With MS1, we obtain for the neutral Ge_{i} defect in FeNi2GeO6 (No. 146) (supercell size: 40 atoms) a density of states within about 0.4 eV of the Fermi level of 0.109 states/eV per atom, a spin polarisation near the Fermi level of -47.81 %, a net spin moment of the cell of 36 μB and a largest spin moment on one atom of 4.127 μB.

With optB86b-vdW, we obtain for the Bi_{Te} defect in Zn4Se3Te (No. 25) (1 out of 4) (remark: doubtful) a net spin moment of the cell of 0.349 μB and a largest spin moment on one atom of 0.072 μB.

Calculations on a (0 0 1) slab of Si3C (No. 63) (d_slab = 6.6 Å) with MACE-MPA-0 (machine-learned potential) yield a surface energy of 1.3 J/m².

With AM05, we obtain for TiVNi2Si4 (No. 139) (remark: doubtful: it includes the strain energy of another functional's geometry) a formation energy of -0.6 eV per atom.

With PBEsol, we obtain for substitutional vanadium on the molybdenum site in Mg2Mo3O8 (No. 186) (1 out of 6) (remark: doubtful: the cells may differ in a second way, such as a distortion that only some of them made, so their differences needn't come from the stated change) a substitution energy of -1.3 eV.

With rVV10, we obtain for a (1 0 0) slab of LiCdPSe4 (No. 82) (d_slab = 15.4 Å) (remark: doubtful: it includes the strain energy of another functional's geometry) a surface energy of 0.4 J/m².

Calculations on a (0 1 0) slab of HfTi7N4 (No. 44) (d_slab = 6.9 Å) with HISS yield a density of states within about 0.2 eV of the Fermi level of 0.344 states/eV per atom.

Calculations on a (0 0 1) slab of ZrPdSb (No. 62) (d_slab = 4.0 Å) with r2SCAN yield a mean distance to the nearest neighbour of 2.724 Å, a distance between the film's outermost nuclei of 2.810 Å and a shortest distance between two atoms of 2.674 Å.

Calculations on Ni3AuPb6 (No. 12) with WC yield a density of states within about 0.4 eV of the Fermi level of 0.516 states/eV per atom.

Calculations on a (1 0 0) slab of PtSiS (No. 29) (d_slab = 8.6 Å) with EV93 yield an electron affinity of 4.2 eV.

Calculations on the Lu_{Ba} defect in cubic perovskite BaZrO3 (1 out of 8) with PBEsol (remark: doubtful) yield a substitution energy of 1.8 eV.

Calculations on the Sn_{Si} defect in Ba2Pt5Si (No. 107) (1 out of 4) with HSE06 yield a density of states within about 0.4 eV of the Fermi level of 0.289 states/eV per atom.

With PET-OMat-S (machine-learned potential), we obtain for the Ca_{La} defect in La2ZnGe (No. 225) (1 out of 16) a substitution energy of 0.2 eV.

Calculations on Mg substituting for Ti (site 1 of 2) in Ti4CrAlC2 (P-6m2) (6.25% Mg) with TM yield a density of states within about 0.4 eV of the Fermi level of 0.623 states/eV per atom, a spin polarisation near the Fermi level of 11.23 %, a net spin moment of the cell of 8.514 μB and a largest spin moment on one atom of 2.719 μB.

Calculations on the B_{N} defect in Sc4NS (No. 12) (1 out of 6) with LDA yield a density of states within about 0.4 eV of the Fermi level of 0.712 states/eV per atom.

Calculations on a (0 1 0) slab of Ga2Al3As5 (No. 8) (d_slab = 8.0 Å) with r2SCAN+D3(BJ) yield a calculated band gap of 1.4 eV.